First-principles data

RPBE//rev-vdW-DF2 gives the SiI3OCH3* → CH3O* + SiI3* step on the Si-terminated ZrSi2(021) slab (bulk axes ordered c < a < b) (remark: not checked against measurements) a surface reaction energy ΔE, each adsorbate in its own cell of -0.86 eV.
optB88-vdW//rev-vdW-DF2 gives the reaction Ta(CH3O)4(NH3)* → Ta(CH3O)4(NH2)* + H* on N-terminated ε-TaN(10-11) (remark: this method puts whole depositions too far uphill; a bond is so stretched that an adsorbate may be little more than its pieces) a surface reaction energy ΔE, each adsorbate in its own cell of -0.89 eV.